First-principles data

InGaZnO4 with an amorphous structure, Ga atom (neighbours O at 1.89, 1.94, 1.97 and 1.97 Å; H at 1.69 Å; nearest metal In at 3.00 Å; 1.69 Å from the defect) at an O vacancy holding one H (charge +1; as H on metal; the missing O was bonded to 2 In, 1 Ga and 1 Zn; nearest metals Ga at 2.0 Å, In at 2.3 Å, Zn at 2.3 Å, In at 2.4 Å and Zn at 3.3 Å) by DFT-r2SCAN (remark: not checked against measurements; a learned potential made the glass; without the cell's charged background, about 0.2 eV higher per unit of positive charge; with the core hole its sign may differ) => initial-state Ga 1s binding-energy shift (relative to its element's mean in the defect-free film) 0.70 eV, initial-state Ga 1s binding-energy shift (relative to the same atom without the defect) 0.29 eV